Simulation summary

When D019 Ti3Ga in P63/mmc is calculated with GGA-PBE (remark: doubtful), the density of states within about 0.2 eV of the Fermi energy is 0.754 states/eV per atom.
When Cd3ZnTe4 in Cmmm, #65 is calculated with WC, the density of states within about 0.2 eV of the Fermi energy is 0.270 states/eV per atom.
We ran r²SCAN+rVV10 on rock salt TiN and found that its density of states within about 0.2 eV of the Fermi energy is 0.404 states/eV per atom and its Fermi velocity averaged over the Fermi surface is 7.378 10⁵ m/s.
When SrNi2As2 in P4/nmm, #129 is calculated with GGA-PBEsol (remark: doubtful), the density of states within about 0.2 eV of the Fermi energy is 0.611 states/eV per atom.